First-principles data

rhombohedral Au4GeP10 (R3m) by DFT-r2SCAN → electrons per atom (filled shells, Au 5d) 9.5, band centre from the Fermi level (filled shells, Au 5d) -5.03 eV, electrons per atom (filled shells, Ge 4s) 1.6, band centre from the Fermi level (filled shells, Ge 4s) -8.75 eV, electrons per atom (filled shells, Ge 4p) 2.5, band centre from the Fermi level (filled shells, Ge 4p) -4.35 eV
tetragonal V2FeNiIr2Al2 (P-4m2) by DFT-r2SCAN → electrons per atom (filled shells, V 3d) 3.9, band centre from the Fermi level (filled shells, V 3d) -2.64 eV, electrons per atom (filled shells, Fe 3d) 6.9, band centre from the Fermi level (filled shells, Fe 3d) -2.34 eV, electrons per atom (filled shells, Ni 3d) 8.8, band centre from the Fermi level (filled shells, Ni 3d) -2.51 eV
monoclinic MnAu2Zn2 (C2/m) by DFT-r2SCAN → electrons per atom (filled shells, Mn 3d) 5.6, band centre from the Fermi level (filled shells, Mn 3d) -3.46 eV, electrons per atom (filled shells, Au 5d) 9.7, band centre from the Fermi level (filled shells, Au 5d) -5.27 eV, electrons per atom (filled shells, Zn 3d) 10, band centre from the Fermi level (filled shells, Zn 3d) -7.83 eV
triclinic MgV6O5F19 (P1) by r2SCAN+U+rVV10 → electrons per atom (filled shells, V 3d) 2.7, band centre from the valence band top (filled shells, V 3d) -5.26 eV, electrons per atom (filled shells, O 2p) 4.6, band centre from the valence band top (filled shells, O 2p) -4.33 eV, electrons per atom (filled shells, F 2p) 5.5, band centre from the valence band top (filled shells, F 2p) -4.85 eV
monoclinic Ba2CuF6 (C2/m) by r2SCAN+U → electrons per atom (filled shells, Ba 5p) 5.9, band centre from the valence band top (filled shells, Ba 5p) -9.94 eV, electrons per atom (filled shells, Cu 3d) 9.1, band centre from the valence band top (filled shells, Cu 3d) -2.80 eV, electrons per atom (filled shells, F 2p) 5.8, band centre from the valence band top (filled shells, F 2p) -2.54 eV
trigonal Rb3ZnMn2F9 (P-3m1) by r2SCAN+U → electrons per atom (filled shells, Rb 4p) 6.0, band centre from the valence band top (filled shells, Rb 4p) -9.22 eV, electrons per atom (filled shells, Zn 3d) 10, band centre from the valence band top (filled shells, Zn 3d) -4.48 eV, electrons per atom (filled shells, Mn 3d) 5.1, band centre from the valence band top (filled shells, Mn 3d) -1.63 eV
monoclinic Au3(AsF6)2F6 (P21/c) by r2SCAN+rVV10 → electrons per atom (filled shells, F 2p) 5.5, band centre from the valence band top (filled shells, F 2p) -3.58 eV
C7H9N3O2 (P-1) by r2SCAN+rVV10 → electrons per atom (filled shells, N 2p) 3.5, band centre from the valence band top (filled shells, N 2p) -4.75 eV
orthorhombic RbK2Br3 (Immm) by r2SCAN+rVV10 → electrons per atom (filled shells, Rb 4p) 6.0, band centre from the valence band top (filled shells, Rb 4p) -8.65 eV, electrons per atom (filled shells, K 3p) 6.0, band centre from the valence band top (filled shells, K 3p) -11.48 eV, electrons per atom (filled shells, Br 4p) 5.8, band centre from the valence band top (filled shells, Br 4p) -0.46 eV
InGa2 (Cmmm) by DFT-r2SCAN → electrons per atom (filled shells, Ga 4p) 1.8, band centre from the Fermi level (filled shells, Ga 4p) -3.98 eV
NbRuGe (P-62m) by DFT-r2SCAN → electrons per atom (filled shells, Ge 4p) 2.9, band centre from the Fermi level (filled shells, Ge 4p) -4.10 eV
tetragonal Bi2IrO6 (P42/mnm) by DFT-r2SCAN → electrons per atom (filled shells, Bi 6s) 1.6, band centre from the Fermi level (filled shells, Bi 6s) -8.99 eV, electrons per atom (filled shells, Bi 6p) 1.2, band centre from the Fermi level (filled shells, Bi 6p) -4.94 eV, electrons per atom (filled shells, Ir 5d) 6.3, band centre from the Fermi level (filled shells, Ir 5d) -4.47 eV